DFT results

Crystal; Space group; Case; Theory; CBM depth below vacuum [eV]
brannerite-type magnesium metavanadate (010) surface; -; outermost layer MgV2O6, subsurface MgV2O6, from the bulk band edges; HSE06; 4.1
α-nickel molybdate (001) surface; -; outermost layer O (out of 3 O), subsurface Mo, from the bulk band edges; r²SCAN+U; 5.0
Rb4CdBr6 (10-11) surface; R-3c; outermost layer Br, subsurface a half-occupied layer of Rb and Rb, from the bulk band edges; r²SCAN+rVV10; 2.0
CdGaSbS (11-20) surface; R3m; outermost layer CdGaSbS, subsurface CdGaSbS, from the bulk band edges; HSE06; 4.1
Y3Mn2Sb3O14 (10-14) surface; R-3m; outermost layer a half-occupied layer of O, subsurface 3 O, from the bulk band edges; HSE06; 3.9
BeGeAsP; I212121; (001) surface, ending in half a plane of As over BeGe, from the bulk band edges; HSE06; 4.3
PF5 (phosphorus pentafluoride); I4/m; (110)-oriented surface, outermost layer F, subsurface F and PF, from the bulk band edges; HSE06; 2.8
CrCoSi (101) surface; Pnma; outermost layer CrSi, subsurface Cr, from the bulk band edges; r2SCAN; 4.1